When full-Heusler Sr2AuBi is calculated with Slack's formula on r2SCAN+rVV10's elastic constants, the κ_L (Slack, 300 K) is 4.8 W/m·K.
When cation-ordered wurtzite Zn3WN4 is calculated with Slack's formula on r2SCAN's elastic constants, the κ_L (Slack, 300 K) is 4.5 W/m·K.
We ran Slack's formula on r2SCAN+rVV10's elastic constants on rhombohedral BiScO3 (R3c, No. 161) and found that its κ_L (Slack, 300 K) is 3.8 W/m·K.
When rhombohedral CrAl15Sb12As4 (R3m, No. 160) is calculated with Slack's formula on r2SCAN+rVV10's elastic constants, the κ_L (Slack, 300 K) is 1.4 W/m·K.